Computed values

Compound	Symmetry	System	Functional	Mean N–O distance (defect N to 2 O neighbours) [angstrom]	Mean Si–O distance (defect Si to 3 O neighbours) [angstrom]
monoclinic hafnium(IV) oxide	P21/c	silicon replacing hafnium complexed with the nitrogen interstitial, q = +3, point group C1	RPBE at r2SCAN's lattice	1.382	1.741